{"formula": "orthorhombic C9H19AlN2", "sg": "Pmmn", "xc": "r2SCAN+rVV10 shifted to the HSE06 gap", "n∞": 1.68, "high-frequency dielectric constant": 2.83, "RI at 589 nm": 1.73, "double refraction at long wavelengths": 0.232, "optical anisotropy Δn (589 nm)": 0.317, "reciprocal dispersive power": 14}